Calculated properties

compound & symmetry & theory & remark & formation energy [eV per atom] \\
\hline
Pb8C7Ge & P3m1 & LDA & doubtful: it includes the strain energy of another functional's geometry & 1.4 \\
Sr2SnZrS2O4 & I4/m, #87 & r2SCAN & doubtful: it includes the strain energy of another functional's geometry & -2.5 \\
PbHf3C2Ge2 & Cmm2 & PET-MAD-S 1.6 (machine-learned potential) & - & 0.1 \\
NaLaZr2O6 (sodium lanthanum zirconium oxide) & P4/mmm, #123 & PBEsol & - & -3.2 \\